zircon-type ZrSiO4, Si-site Cr
functional: r2SCAN
Bader charge of the Cr atom (defect charge +2): 2.23 e
Bader charge of the Cr atom (defect charge +1): 2.12 e
Bader charge of the Cr atom (defect charge 0): 2.00 e
Bader charge of the Cr atom (defect charge -1): 1.78 e
Bader charge of the Cr atom (defect charge -2): 1.50 e